Computed values

* amorphous In-Ga-Zn oxide (In:Ga:Zn = 1:3:6), O atom (bonded to 2 Ga and 2 Zn at 1.90 to 2.20 Å), defect-free, quenched sample 2: r2SCAN with semicore states (remark: such values missed their lab check; a learned potential made the glass) quadrupole coupling C_Q of ¹⁷O 3.18 MHz
* amorphous InGaZnO4 (cooled at 3 K/ps), O atom (bonded to 1 In, 1 Ga and 1 Zn; to 1 In, 1 Ga and 2 Zn without the defect; 3.78 Å from the defect) at interstitial H (charge +1; as a hydroxyl; nearest metals Zn at 2.4 Å, Zn at 2.5 Å, In at 2.7 Å, Ga at 2.7 Å and Zn at 2.8 Å): r²SCAN (remark: such values missed their lab check; a learned potential made the glass; includes a lasting rearrangement of the glass) quadrupole coupling C_Q of ¹⁷O 3.92 MHz, field-gradient asymmetry η 0.69
* non-crystalline In–Ga–Zn oxide with [In]:[Ga]:[Zn] = 5:1:3, O atom (bonded to 3 In and 1 Zn at 1.86 to 2.23 Å), defect-free, melt-quenched sample 1: LAK on r2SCAN geometries (remark: such values missed their lab check; a learned potential made the glass) quadrupole coupling C_Q of ¹⁷O -1.63 MHz
* non-crystalline In–Ga–Zn oxide with [In]:[Ga]:[Zn] = 1:3:2, O atom (bonded to 1 Ga and 2 Zn; 2.93 Å from the defect) at an O vacancy (charge 0; the missing O was bonded to 2 Ga and 1 Zn; nearest metals Ga at 1.6 Å, Ga at 1.7 Å, Zn at 1.8 Å, Ga at 3.7 Å and Zn at 3.9 Å): LAK on r2SCAN geometries (remark: such values missed their lab check; a learned potential made the glass; the sign means little, as η is near 1) quadrupole coupling C_Q of ¹⁷O 3.86 MHz
* amorphous In-Ga-Zn oxide (In:Ga:Zn = 2:2:1), O atom (bonded to 2 Ga and 1 Zn at 1.86 to 2.01 Å) (the higher in coupling of 2 such), defect-free, quenched sample 1: r²SCAN (remark: such values missed their lab check; a learned potential made the glass) quadrupole coupling C_Q of ¹⁷O 6.11 MHz, field-gradient asymmetry η 0.74
* amorphous In-Ga oxide (In:Ga = 1:1), O atom (bonded to 1 In and 2 Ga; 3.71 Å from the defect) at an O vacancy holding two H (charge +2; as one H on metal and a hydroxyl; the missing O was bonded to 1 In and 2 Ga; nearest metals In at 2.0 Å, Ga at 2.2 Å, Ga at 2.2 Å, Ga at 3.2 Å and In at 3.3 Å): HSE06 on r2SCAN geometries (remark: such values missed their lab check; a learned potential made the glass; the structure isn't a minimum in HSE06) quadrupole coupling C_Q of ¹⁷O 4.13 MHz
* non-crystalline In–Ga–Zn oxide with [In]:[Ga]:[Zn] = 4:2:3, O atom (bonded to 4 In; 3.70 Å from the defect) at an O vacancy (charge +2; the missing O was bonded to 3 In and 1 Ga; nearest metals In at 2.0 Å, In at 2.4 Å, In at 2.7 Å, Ga at 2.9 Å and In at 3.2 Å): r²SCAN (remark: such values missed their lab check; a learned potential made the glass) quadrupole coupling C_Q of ¹⁷O -2.05 MHz, field-gradient asymmetry η 0.44
* non-crystalline In–Ga–Zn oxide with [In]:[Ga]:[Zn] = 1:1:2, O atom (bonded to 1 Ga and 3 Zn; 3.26 Å from the defect) at interstitial H (charge +1; as a hydroxyl; nearest metals Zn at 2.3 Å, Zn at 2.5 Å, Ga at 2.5 Å, In at 2.9 Å and Ga at 3.0 Å): LAK on r2SCAN geometries (remark: such values missed their lab check; a learned potential made the glass) quadrupole coupling C_Q of ¹⁷O 2.60 MHz